Calculated properties

H interstitial in amorphous Ga-Zn-O (Ga:Zn = 1:1) (162-atom sample no. 6) was studied in HSE06 + transition-state theory with r2SCAN prefactors (remark: a learned potential made the glass; the activation energy is too high, to judge by measurements), where its log₁₀(D / cm² s⁻¹) in charge state +1 at 100 °C equals -17.8, its log₁₀(D / cm² s⁻¹) in charge state +1 at 200 °C equals -14.5, its log₁₀(D / cm² s⁻¹) in charge state +1 at 300 °C equals -12.3 and its log₁₀(D / cm² s⁻¹) in charge state +1 at 400 °C equals -10.8.
inward diffusion of F at the Al-terminated γ-TiAl(110) surface (indices of the four-atom cell, 1.5 F atoms/nm², from its most stable site on the surface to that up to 2.15 Å deep) was studied in r2SCAN+rVV10 on rescaled rev-vdW-DF2 geometries (remark: not checked against measurements; the slab may have a lower magnetic state), where its ZPE-uncorrected overall barrier equals 2.72 eV.
the gas-phase dissociation nPrCHO⁺ → CH2CH2CHO⁺ (much stretched) + CH3 (parent molecule: butanal) was studied in ωB97M-V//ωB97X-D3(BJ) (remark: not checked against measurements; DFT may falsely share the charge between the ion's pieces), where its ΔE_diss(0 K) equals 2.17 eV.
The reaction Hf(OtBu)4 → Hf(OtBu)3* + OtBu* (Hf(OtBu)4 = tetrakis(tert-butoxo)hafnium) at a full inhibitor layer of pyridine (bound by pyridine → C5H4N* + ½ H2; 4.7 per nm²), less one molecule per cell, on clean (111) surface of copper (1.48 nm² cell) was studied in optB88-vdW//r2SCAN+rVV10 (remark: not checked against measurements; a surface atom is drawn up, over an unknown barrier; from a constrained structure, not a true saddle), where its E_TS − E(separated reactants) equals 2.28 eV, its E_a from the adsorbed state equals 3.53 eV and its TS energy on the inhibited surface relative to that on the uninhibited surface, each at its best site equals 3.04 eV.
(diisopropylamino)silane adsorbed on a full inhibitor layer of (dimethylamino)trimethylsilane (bound by SiMe3(NMe2) → SiC5H14N* + ½ H2; 1.9 per nm²) on clean (0001) surface of ruthenium (1.57 nm² cell) was studied in optB88-vdW//r2SCAN+rVV10 (remark: not checked against measurements), where its molecular adsorption energy, E(surface + molecule) − E(surface) − E(molecule) equals -0.69 eV.
atomic fluorine adsorbed on the Al–Ir-terminated (110) surface of IrAl (2.0 F atoms/nm², most stable site) was studied in BEEF-vdW on rescaled rev-vdW-DF2 geometries (remark: the same calculation in rev-vdW-DF2 missed its lab check on pure metals; has an imaginary mode, so a lower structure may lie near), where its adsorption energy (F taken from gaseous HF minus ½ H2, negative if exothermic) equals -0.83 eV.
gaseous WO2Me2⁺ (doublet, cation of: dimethyldioxotungsten) was studied in ωB97X-D3(BJ), where its O–W–O angle equals 106 degrees.
Within HSE06 (relaxed in HSE06), amorphous indium gallium zinc oxide (In:Ga:Zn = 1:1:4 in atomic ratio) with interstitial chlorine (at a site where it rests at charge -1 as a chloride ion, with Cl bonded to Zn at 2.38 Å, Zn at 2.83 Å, Fermi level at the conduction band minimum, against ½Cl2) (remark: a learned potential made the glass; not checked against measurements; one site in one model) is found to have a formation energy in charge state -1 of -1.51 eV.
Within rev-vdW-DF2, the band of the Si-N stretch of NH2 bonded to Hf and Si (mixed with the motion of the slab's own bonds; 4 modes per cell) at the reacting site after the step N-H* + Hf(OMe)4 → N-Hf(OMe)3* + MeOH on β-Si3N4(0001) with surface densities of 6.0 nm⁻² for NH2 and 6.0 nm⁻² for NH (1.5 nm² cell) (remark: the product may have lower forms) is found to have an average length of the bonds undergoing the stretching vibration of 1.761 Å.
Within PBE0-D3(BJ) on r2SCAN+rVV10 geometries, the reaction Si-F + H2O → Si-OH + HF of one molecule with one Si-F bond in fluorosilicate glass (SiOF) with 7% F (modelled as Si36F8O68) (at one 1.59 Å bond picked for a low transition state, with the attacked Si bonded to 1 F and 3 O, and the leaving F to 1 Si) (remark: not checked against measurements; the glass is a bond-switching model) is found to have an energy of the unreacted molecule adjacent to the bond vs. the isolated molecule and guest-free glass of -0.32 eV.
Within harmonic transition-state theory on optB88-vdW//rev-vdW-DF2, CCCH2CHO* → CH2CHO* + C2* on W(110) (remark: the same calculation in rev-vdW-DF2 missed its lab check on barriers) is found to have a 200 °C forward rate constant, log10(k/s⁻¹) of 6.4, a 300 °C forward rate constant, log10(k/s⁻¹) of 7.6, a 400 °C forward rate constant, log10(k/s⁻¹) of 8.4 and a log10(k_rev/s⁻¹) at 300 °C, per site at unit coverages of 3.5.
an isolated Rh atom on a single MoS2 layer was studied in r2SCAN+rVV10, where its d_min(adatom–S) at the saddle point of the lowest-energy hopping path equals 2.22 Å, its Δz from the clean surface's topmost atom, at the saddle point of the hop with the lowest activation energy equals 1.40 Å, its Bader charge at the saddle point for the most favorable hop equals 0.32 e and its absolute value of the Hirshfeld-projected spin moment on the adatom, easiest-hop TS equals 0.85 Bohr magnetons.
Within harmonic transition-state theory on rev-vdW-DF2, Al(CH3CH(CH2)CH3)(CH3O)* → Al(CH3CH(CH2)CH3)* + CH3O* on the Al-terminated Al3Ta(110) surface (remark: this method missed its lab check on barriers) is found to have a 200 °C forward rate constant, log10(k/s⁻¹) of 3.6, a 300 °C forward rate constant, log10(k/s⁻¹) of 5.1, a 400 °C forward rate constant, log10(k/s⁻¹) of 6.1 and a log10(k_rev/s⁻¹) at 300 °C, per site at unit coverages of 10.4.
Within PBE0-D3(BJ) on r2SCAN+rVV10 geometries, the reaction Si-C + H2O → Si-OH + H-C of one molecule with one Si-C bond in CH2-bridged OSG (SiCOH) with CH2 at 25% of the bridging sites (modeled as Si32C16O48H32) (at one 1.87 Å bond picked for a low product, with the attacked Si bonded to 2 O and 2 C, and the leaving C to 2 H and 2 Si at angles of 107°, 111° and 116° to the bond) (remark: barely checked against measurements; the glass is a bond-switching model; probably about 0.2 eV too low, to judge by coupled cluster on molecules) is found to have an energy of the activated complex relative to the free gas and the bare glass of 1.83 eV and an E_act with respect to the molecule's most favorable state next to the bond of 2.31 eV.
An O atom (bonded to 3 Ga at 1.86 to 1.93 Å) (the higher in coupling of 2 such) in amorphous oxide of In and Ga in the atomic ratio 1:5 (defect-free, quenched sample 1) was studied in HSE06 on r2SCAN geometries (remark: such values missed their lab check; a learned potential made the glass), where its ¹⁷O quadrupolar coupling constant C_Q equals 6.32 MHz.
tricarbonyl(1,3-cyclohexadiene)ruthenium adsorbed on bare RuO2(110) (coverage 0.85 per nm², intact) was studied in r2SCAN+rVV10 (remark: partly dissociated, with a bond stretched by over 18%; the slab's magnetism is unchecked; the slab's magnetism is probably much exaggerated), where its length of the shortest adsorbate-to-surface O-Ru bond equals 2.13 Å, its length of the shortest adsorbate-to-surface C-O bond equals 1.33 Å, its largest change in ruthenium-carbon bond length on adsorption equals 1.432 Å, its largest change in carbon-oxygen bond length on adsorption equals 0.094 Å and its largest change in C-C bond length on adsorption equals -0.089 Å.
Within r2SCAN, substitutional vanadium on the Ga site in InGaZnO4 (IGZO) in P2/m (Ga and Zn ordered in rows, charge +2, atom: O with 1 V at 1.71 Å and 2 Zn at 2.08 Å, 1.7 Å from the defect) is found to have a ground-state partial charge on oxygen from Bader analysis of -1.07 e and an O Bader charge variation ΔQ with respect to the perfect lattice of 0.23 e.
Within PBEsol + transition-state theory with r2SCAN vibrations, LaSi2 (lanthanum disilicide) in I4_1/amd (0.2 at.% excess Si) (remark: the same calculation in r2SCAN missed its lab check on diffusion in compounds; leaves out a mechanism that could be faster; a lower path may exist) is found to have a local Arrhenius slope −k_B ∂ln D/∂(1/T) at 300 °C for net-transport, non-tracer D of whole formula units within the basal plane of 3.50 eV, a log10 D of whole formula units (D in cm²/s, net transport, not tracer) at 100 °C, perpendicular to the c axis of -49.3, a log10 D of whole formula units (D in cm²/s, net transport, not tracer) at 300 °C, perpendicular to the c axis of -32.8 and a log10 D of whole formula units (D in cm²/s, net transport, not tracer) at 400 °C, perpendicular to the c axis of -28.2.
Sb on Si's site in TiSi2 in Fddd (with a the shortest axis and c the longest) was studied in r2SCAN (remark: not checked against measurements), where its E_f − E_f,min for Sb sites, Ti-rich limit bounded by zero native defect formation energy equals 0.00 eV, its E_f − E_f,min for Sb sites, Si-rich limit bounded by zero native defect formation energy equals 0.28 eV and its defect formation energy relative to the lowest-energy Sb site, with chemical potentials halfway between their extremes equals 0.00 eV.
Substitutional Cl on the N site (Cl_N) in Al7ScN8 in Cm (an ordered alloy, on the 2a site with 4 Al neighbours at a mean 1.94 Å) was studied in r2SCAN, where its Bader charge of the Cl atom in charge state +2 equals -0.98 e, its Bader charge of the Cl atom in charge state 0 equals -1.10 e and its Bader charge of the Cl atom in charge state -1 equals -1.14 e.
Within PBEsol ΔSCF on r2SCAN geometries, the F-O pair (F_i–O_i) in Si (silicon) (charge +1, atom: O with 2 Si at 1.61 to 1.66 Å, part of the defect) (remark: such values missed their lab check; one k-point can split like atoms by about 0.3 eV) is found to have an O 1s core-level binding energy shift relative to interstitial O in charge state 0 of 0.76 eV.
The C-C pair (C_N–C_N) in sinoite (disilicon dinitride oxide) (charge +1, spin 1/2, about C1 symmetry, nucleus: C with 3 Si at 1.84 to 1.86 Å, part of the defect, 2.68 Å from the atom with the most spin) was studied in HSE06 (remark: this charge is never the stable one), where its isotropic ¹³C hyperfine coupling constant equals 10.2 MHz, its dipolar ¹³C hyperfine coupling constant T (A∥ = a_iso + 2T) equals 14.7 MHz, its Voronoi atomic spin population ρ equals 0.169 electrons, its integrated s spin density inside the atomic PAW sphere equals 0.004 electrons and its p-orbital spin population in the atom's PAW sphere equals 0.071 electrons.
Within transition-state theory on ωB97M-V//r2SCAN+rVV10, methoxo(methyl)bis(methylcyclopentadienyl)hafnium adsorbed on a full inhibitor layer of butylphosphonic acid (bound by BuPO3H2 + OH* → PC4H10O3* + H2O; 3.3 per nm²) on amorphous HfO2 surface bearing 6.7 OH groups per nm² (1.19 nm² cell, gas at 10 Pa) (remark: not checked against measurements; one patch of a glass that a learned potential made; with estimated vibrations) is found to have a log10 of the fractional coverage of physisorbed or chemisorbed intact molecules in equilibrium with the gas at 250 °C, not counting reactions of -5.6.
the gas-phase electron-impact dissociative ionization SnFBr3 + e⁻ → F⁺ + SnBr3 + 2e⁻ was studied in PBE0-D3(BJ)//ωB97X-D3(BJ) (remark: not checked against measurements), where its thermochemical threshold E_th(0 K) equals 21.78 eV.